Task: estimate the r2SCAN+rVV10 result for ZrO₂ (polar orthorhombic Pca2₁) doped with Ga on 6.25% of the cation sublattice and charge-balanced by vacancies on 1.56% of O sites ((001) film, +3% epitaxial strain, one Zr₃₀Ga₂O₆₃ SQS supercell) (remark: the polar phase is strongly distorted).
Answer: density 5.725 g/cm3 and effective IR-active phonon frequency 258 1/cm

Task: estimate the RPBE-D3//r2SCAN+rVV10 result for AlMe2Cl adsorbed on GaN(10-10), with one NH2 on each top Ga and one H on each top N (adsorbed without dissociation, 1.01/nm²) (remark: not checked against measurements; counts from the monomer, though the vapour can be largely dimers).
Answer: electronic adsorption energy ΔE_ads, exothermic negative -1.80 eV

Task: estimate the CCSD(T)//ωB97X-D3(BJ) result for the gas-phase dissociation CoOBr → CoBr + O (remark: not checked against measurements).
Answer: 0 K bond dissociation energy 4.43 eV

Q: What does harmonic transition-state theory on RPBE//rev-vdW-DF2 give for loss of one H atom from adsorbed (CH₃)₃CNH₂ to the surface, forming (CH₃)₃CNH* and H*, on Si-terminated Mo₅Si₃(110)?
A: The log₁₀ of the forward rate constant kf (s⁻¹) at 200 °C is 3.4, the log₁₀ of the forward rate constant kf (s⁻¹) at 300 °C is 5.0, the log₁₀ of the forward rate constant kf (s⁻¹) at 400 °C is 6.1, the log10(k_rev/s⁻¹) at 300 °C, per site at unit coverages is -0.9 and the log10 of the reactive sticking coefficient at 300 °C is -12.6.